Calculations on H on C's site in 4H-SiC (P63mc) (4H polytype, quasi-cubic (k) C site, charge +1, H relaxed off the site) with HSE06 (remark: from a small supercell, whose images affect the defect strongly; rough, as an atom is too loosely held to be harmonic) yield a stretching constant k(H–Si) for the nearest Si among atoms neighboring H or its starting site of 5.0 eV/Å², a spring constant for stretching between hydrogen and the 2nd closest silicon atom adjacent to it or to its initial position of -0.5 eV/Å², a H–C bond-stretching force constant k (2 closest C among the neighbours of H and of its original site) of 2.7 eV/Å² and a k_stretch(H–Si) for the 3rd–4th closest Si to H among those adjacent to it or to its initial site of 0.8 eV/Å².